VSrNaF6 in P312, no. 149, neutral native vanadium interstitial, 27-atom supercell, referenced to the pure elements by HSE06 hybrid DFT (remark: doubtful: it includes the strain energy of another functional's geometry) → energy of formation 0.75 eV
AlGa4Zn3Ca2 in P-4m2, no. 115, neutral Zn vacancy defect (Vac_Zn) (5-fold site), 40-atom supercell, referenced to the pure elements by PET-MAD-S 1.6 (machine-learned potential) → energy of formation 1.12 eV
HfGe5N8 in R-3m, no. 166, neutral H in an interstitial position (H_i), 28-atom supercell, referenced to the pure elements by AM05 (remark: doubtful: it includes the strain energy of another functional's geometry) → energy of formation 0.98 eV
Zr6AuAg in I4/mmm, neutral Zr vacancy (next to 12 Zr), 32-atom cell, from the pure elements by SOGGA11 (remark: doubtful: it includes the strain energy of another functional's geometry) → energy of formation 2.51 eV
nickel carbide in P6_322, no. 182, neutral C-on-Ni antisite defect (C_Ni), supercell of 24 atoms, under nickel-rich conditions by HSE06 hybrid DFT (remark: doubtful: it includes the strain energy of another functional's geometry) → energy of formation 2.52 eV
Si3CSn2 in Cm, no. 8, neutral Si vacancy defect (Vac_Si) (site 3 of 3), 36-atom supercell, referenced to the pure elements by DFT (PBEsol) → energy of formation 2.57 eV
Y3CaSi8 in P-4m2, no. 115, neutral Y vacancy defect (Vac_Y) (site 2 of 2), 48-atom supercell, referenced to the pure elements by PET-MAD-S 1.6 (machine-learned potential) → energy of formation 2.85 eV
CoMn4Ti5 in P4/mmm, no. 123, neutral Co vacancy defect (Vac_Co), 40-atom supercell, referenced to the pure elements by r²SCAN+rVV10 (remark: doubtful: it includes the strain energy of another functional's geometry) → energy of formation 2.30 eV
In3Al3As2Sb4 in Cm, neutral Al vacancy (next to 1 As and 3 Sb), 36-atom cell, from the pure elements by r2SCAN meta-GGA (remark: doubtful) → energy of formation 1.89 eV
ZnY4N3 in P6_3/mmc, no. 194, neutral Y-on-Zn antisite defect (Y_Zn), 48-atom supercell, referenced to the pure elements by MACE-MPA-0 (machine-learned potential) → energy of formation 1.42 eV
PtPdSi in P4/nmm, neutral Pd-on-Si antisite, 24-atom cell, from the pure elements by HSE06 hybrid DFT (remark: doubtful: it includes the strain energy of another functional's geometry) → energy of formation 2.57 eV
Zn3HgS2Se2 in P3m1, no. 156, neutral Hg vacancy defect (Vac_Hg) (next to 4 Se), 48-atom supercell, referenced to the pure elements by r2SCAN meta-GGA → energy of formation 1.49 eV
CoTi6S2 in P31m, no. 157, neutral Ti vacancy defect (Vac_Ti) (12-fold site), 27-atom supercell, referenced to the pure elements by DFT-LDA (remark: doubtful: it includes the strain energy of another functional's geometry) → energy of formation 2.60 eV
LaZnHfAs3 in P21/m, neutral As-on-Zn antisite, 24-atom cell, from the pure elements by optB88-vdW (remark: doubtful: it includes the strain energy of another functional's geometry) → energy of formation 1.89 eV
Ag2CdSnS4 in Pm, neutral Ag interstitial, 32-atom cell, from the pure elements by SCAN+rVV10 (remark: doubtful: it includes the strain energy of another functional's geometry) → energy of formation 0.60 eV
Ta5GaSi2 in I4/mcm, neutral Si-on-Ga antisite, 32-atom cell, from the pure elements by SCAN+rVV10 (remark: doubtful: it includes the strain energy of another functional's geometry) → energy of formation -0.41 eV
WRb2ClBr5 in I4mm, no. 107, neutral W vacancy defect (Vac_W), 36-atom supercell, referenced to the pure elements by r2SCAN meta-GGA (remark: doubtful: a missing or small moment may come from starting with too little spin, or none) → energy of formation 2.01 eV
Y3NiGa3Si2 in P31m, neutral Si vacancy, 27-atom cell, from the pure elements by PET-OMat-S (machine-learned potential) → energy of formation 1.53 eV
Bi2MnSr in C2, no. 5, neutral Mn vacancy defect (Vac_Mn) (site 1 of 2), 32-atom supercell, referenced to the pure elements by DFT (PBEsol) (remark: doubtful) → energy of formation -0.18 eV
Sn5Ag in Fmmm, no. 69, neutral Sn vacancy defect (Vac_Sn) (13-fold site), supercell of 24 atoms, under silver-rich conditions by DFT (PBEsol) → energy of formation 0.65 eV
Hg3Cd5Se6Te2 in P1, no. 1, neutral native Hg interstitial (Hg_i), 32-atom supercell, referenced to the pure elements by DFT (PBEsol) → energy of formation 1.56 eV
Cr2SrAs2 in I4/mmm, no. 139, neutral native Cr interstitial (Cr_i), 25-atom supercell, referenced to the pure elements by r²SCAN+rVV10 (remark: not the ground state; doubtful: it includes the strain energy of another functional's geometry) → energy of formation 2.31 eV
Al3CuAuNiZr3 in P3, no. 143, neutral B in an interstitial position (B_i), 27-atom supercell, referenced to the pure elements by MACE-MPA-0 (machine-learned potential) → energy of formation 0.72 eV
BiPd6O8 in Fm-3m, no. 225, neutral Bi-on-Pd antisite defect (Bi_Pd), 30-atom supercell, referenced to the pure elements by MS1 (remark: doubtful: it includes the strain energy of another functional's geometry) → energy of formation -0.35 eV